Computed values

Crystal  System  Method  Remark  Result
NH2/NH-terminated β-Si3N4(0001) (6.0 NH2 nm⁻², 6.0 NH nm⁻²)  band of the symmetric N-H stretch of weakly hydrogen-bonded NH2 bonded to Si (3 modes per cell) at the reacting site before the step N-H* + Si(nPr)(OMe)3 → N-Si(nPr)(OMe)2* + MeOH, cell area 1.5 nm²  DFT-PBEsol  not checked against measurements; rough, from few k-points  infrared band strength per cell, summed over the two in-plane axes 760 km/mol
clean 2×1-reconstructed Si(001) surface  band of the bend of SiH bonded to three Si (2 modes per cell) at the reacting site after the step SnH4(g) → SnH3* + H* (at neighbouring atoms of two dimers in one row (bare Si and bare Ge)), cell area 2.4 nm²  r2SCAN+rVV10  the product may have lower forms  intensity-weighted average harmonic wavenumber 606 1/cm; harmonic wavenumber after deuteration (H → D) 449 1/cm
the reaction Al(CH3)3* + ZrBr4* → Al(CH3)3Br* + ZrBr3* on Al-terminated D023-ZrAl3(110)  -  optB88-vdW//rev-vdW-DF2  the same calculation in rev-vdW-DF2 missed its lab check; close to its periodic image, so may depend on the cell's size  E_act vs. separately adsorbed reactants 1.48 eV
aminated m-HfO2(001) with 3.8 bridging NH2/nm² and 3.8 bridging OH/nm²  surface Hf atom (bonded to 6 O and N, and to F of the adsorbate; 1.5 Å below the adsorbate-free surface's top heavy atom) beside intact adsorbed BF3, surface coverage 0.95 nm⁻²  HSE06 ΔSCF on r2SCAN+rVV10 geometries  its lab check passed, but had no case like this; the surface is metastable, as it has a lower form; its calibration, in a metal, may not carry over; less sure for a transition metal in a compound  binding energy Eb of the hafnium 4f7/2 level with respect to the vacuum level of the surface without adsorbates (calibrated to one measured line) 21.18 eV
clean rutile TiO2(110)  ordered monolayer of the thiol C6H5F9S (R-SH → RS* + H*, R = 1H,1H,2H,2H-perfluorohexyl, H* on a surface anion), packing density 3.49 molecules/nm², 2 per supercell  rev-vdW-DF2  sensitive to the slab's thickness; protons moved, so the layer isn't quite the equation's product  n(gauche) for the tail bonds 1 per cell; average number of molecule–surface bonds 1 per molecule; average S(molecule)–Ti(surface) bond distance 2.59 Å
amorphous In-Ga oxide (In:Ga = 1:1)  O atom (bonded to 2 In and 1 Ga; 3.56 Å from the defect) at an O vacancy (charge +2; the missing O was bonded to 4 In; nearest metals In at 2.1 Å, In at 2.2 Å, In at 2.2 Å, In at 2.2 Å and Ga at 3.4 Å)  DFT-r2SCAN  not checked against measurements; a learned potential made the glass; without the cell's charged background, about 0.2 eV higher per unit of positive charge; with the core hole its sign may differ  O 1s binding energy shift without final-state effects, relative to the O average in the defect-free film 0.12 eV; initial-state ΔBE(O 1s) vs. the same atom without the defect 0.38 eV
Zn2SnO4 (P4122) with Ga replacing 12.5% of the Zn atoms, i.e. 3.1×10²¹ Ga atoms per cm³  ordered array of neutral impurities, 6 nearest-neighbor O, pure host's r2SCAN lattice, local symmetry 2, spin-orbit coupling neglected  DFT-r2SCAN  the same calculation in HSE06 missed its lab check; another form is close in energy, and other methods may prefer it  calculated host band gap change from the same number of free electrons alone (jellium countercharge, no dopant atoms) -0.042 eV; blue shift of the absorption edge of the undoped host at the same electron concentration in jellium 1.892 eV; m*e,opt of the undoped host at matched carrier density with jellium compensation 0.585 m_0; unscreened free-carrier plasma energy of the undoped crystal with as many electrons and a uniform neutralising background 2.70 eV
gas-phase ligand exchange BBr3 + Al(N(CH3)2)3 → BBr2N(CH3)2 + Al(N(CH3)2)2Br  -  transition-state theory with Eckart tunneling on PW6B95-D3(BJ)//ωB97X-D3(BJ)  not checked against measurements; in ωB97M-V at 300 °C it's limited by collisions, so only an upper bound; overstated, as the saddle lies below the reactants; the pair may be trapped as a complex  log10(k∞/cm³ molecule⁻¹ s⁻¹) at 100 °C -9.7; log10(k∞/cm³ molecule⁻¹ s⁻¹) at 200 °C -9.6; log10(k∞/cm³ molecule⁻¹ s⁻¹) at 300 °C -9.6; log10(k∞/cm³ molecule⁻¹ s⁻¹) at 400 °C -9.5
α-quartz SiO2  S_O–V_Si center, charge +1, spin 1/2, about C1 symmetry, nucleus: O with 1 S at 1.57 Å and 1 Si at 1.66 Å, 1.57 Å from the atom with the most spin  r2SCAN on HSE06 geometries  this charge is never the stable one; in a test radical the isotropic part was over 25% off the all-electron value  ¹⁷O isotropic hyperfine coupling constant -5.16 MHz; anisotropic ¹⁷O hyperfine coupling constant b (A∥ = a + 2b) -11.6 MHz
Sb-for-Si substitution at the commensurate interface of tetragonal MoSi2(110) with two-layer graphene  most compressed Si site substituted, 1 solute/0.71 nm², supercell of 4:13 surface cells, relative rotation 13.9°, strain in graphene 2.1% and 1.8%  r2SCAN+rVV10  not checked against measurements; an idealized interface, with no sites tried inside the graphene  segregation energy E_seg (zero: solute substituting in bulk MoSi2, negative: bound) -0.02 eV
oxygen vacancy with 2 incorporated hydrogen atoms near the interface of amorphous HfO2 on amorphous InGaZn4O7  z = 2.7 Å into amorphous InGaZn4O7, with z = 0 at interface 1  DFT-r2SCAN  one site in one model; includes a wider rearrangement of the stack; an unsure charge correction; a lower structure may be missing; the passivant doesn't stay bonded at the defect; binding against interstitial H probably comes from the glass's unlike sites, not an attraction; not checked against measurements  binding energy (positive if bound) relative to 2 separate atoms of interstitial H 5.8 Å into the amorphous InGaZn4O7, Fermi level at mid-gap of amorphous InGaZn4O7 0.96 eV
otherwise uncovered germanium (001) surface with 2×1 periodicity  reaction F* + H* → HF(g) (recombinative desorption) at the two atoms of one dimer (Ge-F and Ge-H), 2.56 nm² surface cell  HSE06-D3(BJ)//r2SCAN+rVV10  r2SCAN+rVV10 missed its lab check on barriers  forward reaction barrier, Ea,fwd 1.73 eV; reverse activation barrier measured from the adsorbed final state 0.54 eV